DFT results

At the r2SCAN+rVV10 level, CuReCl6 in C2/m shows a magnetic polarization J of 0.12 T and a degree of spin polarisation at the Fermi energy of 100 %.
At the r2SCAN level, Y3Mg3RhPtCu in P-6 shows an imaginary part of the interband dielectric function at 3 eV of 11 and an imaginary part of the interband dielectric function at 5 eV of 4.6.
At the r2SCAN+U level, MnZrNbO6 in P42nm shows a computed E_g (direct) of 1.41 eV.
According to r2SCAN, MoNi2Rh in I-4m2 has a computed electronic band gap of 0.00 eV.